Simulation summary

* pristine Mo(110) compared to a-TiO₂ with a surface OH density of 4.1 per nm², initial uptake of MoCl5 after the inhibitor 3-hexyne (100 Pa; a layer with a one-molecule gap in each cell wherever it stays), p_precursor = 10 Pa: transition-state theory on rev-vdW-DF2//r2SCAN+rVV10 (no better than guessing on published processes) (remark: this method missed its lab check on sticking probabilities; first steps on ideal surfaces, not a film's selectivity; one patch of a glass that a learned potential made; this approach missed its lab check on selectivity; uptake on Mo(110) may be too high; uptake on TiO2 is rough) log10 of the uptake rate on Mo(110) over that on TiO2 (250 °C) 0.3